First-principles data

With r2SCAN, we obtain for a complex of a C-on-Si antisite and a C-on-Si antisite in 4H-silicon carbide (space group No. 186) (4H polytype, charge +2, C1 symmetry, local vibrational mode: the 2nd highest of 4 found about its light atoms) (remark: the structure may be metastable in r2SCAN; the structure changed as it relaxed; further local modes may be missing; may lie within the host's longitudinal optical band) a harmonic vibrational frequency shift on substituting ¹³C for both ¹²C atoms of the defect of -20.6 cm^-1.

Calculations on interstitial C next to interstitial H in diamond cubic Si (space group Fd-3m) (charge -1, C1 symmetry, local vibrational mode: the 6th highest of 6) with r2SCAN yield a harmonic vibrational frequency shift on substituting ¹³C for the defect's ¹²C of -3.5 cm^-1.

Calculations on a complex of an interstitial F atom and a Si dopant on a Hf site in monoclinic hafnium oxide (charge -1, C1 symmetry, local vibrational mode: the 3rd highest of 4) with r2SCAN (remark: its lab check passed, but had no case like this) yield a change in harmonic wavenumber when the defect's silicon-28 atom is replaced by silicon-30 of -6.7 cm^-1 and a harmonic wavenumber shift Δν for ¹⁸O-for-¹⁶O substitution at one oxygen atom 1.60 Å from the defect's silicon of -24.9 cm^-1.

Calculations on B on Ga's site next to a vacancy of Ga in wurtzite GaN (space group P63mc) (charge -3, C1 symmetry, local vibrational mode: the 5th highest of 6 found about its light atoms, in a phonon gap) with r2SCAN (remark: its lab check passed, but had no case like this; the defect has a further local mode, which wasn't calculated; further local modes may be missing) yield an isotopic shift Δν in the harmonic approximation (¹⁰B relative to ¹¹B at the B atom of the defect) of 8.1 cm^-1.